DFT results

r²SCAN gives Y₂SSeH₂ (P3̄m1, #164) a hole mass (harmonic mean over directions) of 0.261 m_e.
LDA gives AuGaSe₂ (P4₂/m, #84) a hole mass (harmonic mean over directions) of 0.518 m_e, a shear modulus (Hill average) of 6.69 GPa, a Young's modulus (Hill average) of 17.74 GPa, an elastic constant C11 of 21.05 GPa and an elastic constant C12 of 12.81 GPa.
mBEEF predicts that Cs₂PdSe₂ (Immm, #71) (remark: doubtful) has a hole mass (harmonic mean over directions) of 1.554 m_e.
r²SCAN gives Ag₂Al₂S₃Te (C2, #5) (remark: doubtful) a hole mass (harmonic mean over directions) of 1.369 m_e.
r²SCAN+rVV10 gives MgSiP2O8 (C2/m) a hole mass (harmonic mean over directions) of 1.705 m_e.
vdW-DF-C09 predicts that Cs₂MgI₂Br₂ (I4/mmm, #139) has a hole mass (harmonic mean over directions) of 1.436 m_e and an energy of mixing from Cs2MgBr4 and Cs2MgI4 in the I4/mmm structure of -31.33 meV/atom.
mBEEF gives CaMg₂P₂O₈ (P3̄, #147) (remark: doubtful) a hole mass (harmonic mean over directions) of 4.547 m_e.
WC gives CsInS₂ (R3̄m, #166) a hole mass (harmonic mean over directions) of 0.705 m_e.
GGA-PBEsol gives LiKMoSe₄ (I4̄, #82) (remark: doubtful) a hole mass (harmonic mean over directions) of 4.238 m_e.
LAK predicts that BiSb₃P₄S₄ (P1, #1) has a hole mass (harmonic mean over directions) of 0.434 m_e.
mBJ gives MgCd₄SeTe₄ (Imm2, #44) a hole mass (harmonic mean over directions) of 0.395 m_e.
r²SCAN+D3(BJ) predicts that Hf2Te2SeS7 (P1) has a hole mass (harmonic mean over directions) of 0.255 m_e, a highest zone-centre vibration of the computed cell of 323.2 cm⁻¹ and an energy of mixing from HfTeSe4 and HfTeS4 in the C2/m structure of -5.120 meV/atom.
r²SCAN+D3(BJ)-ATM gives MgLu₂SiO₆ (I4/m, #87) a hole mass (harmonic mean over directions) of 2.140 m_e.
r²SCAN predicts that In₂HfCl₂Br₄ (C2/m, #12) has a hole mass (harmonic mean over directions) of 0.759 m_e.
PBEsol+D3(BJ) predicts that MgCd4Se3S2 (C2) has a hole mass (harmonic mean over directions) of 0.314 m_e.
TASK gives ZnInAsTe (R3m, #160) a hole mass (harmonic mean over directions) of 0.424 m_e.
r²SCAN predicts that InGa2BAs4 (Cm) (remark: doubtful: the gap is so narrow that the bands may be inverted) has a hole mass (harmonic mean over directions) of 0.072 m_e.
r²SCAN+D3(BJ)-ATM predicts that Mg₂ZrS₄ (C2/m, #12) has a hole mass (harmonic mean over directions) of 0.483 m_e.
LDA predicts that Bi₂Sb₂S₂Te₃Se (Cm, #8) (remark: doubtful) has a hole mass (harmonic mean over directions) of 0.392 m_e.
r²SCAN gives Al₆N₅P (P31m, #157) (remark: doubtful) a hole mass (harmonic mean over directions) of 0.863 m_e.
r²SCAN+D3(BJ)-ATM predicts that K₃InNb₂O₈ (P3̄m1, #164) has a hole mass (harmonic mean over directions) of 2.455 m_e.
r²SCAN predicts that FrKI2 (R-3m) has a hole mass (harmonic mean over directions) of 1.238 m_e.
LDA gives Mg₃Ge₂CN₆ (C2/m, #12) a hole mass (harmonic mean over directions) of 0.959 m_e.
r²SCAN gives Zn₂BiSbO₆ (R3̄, #148) a hole mass (harmonic mean over directions) of 1.238 m_e.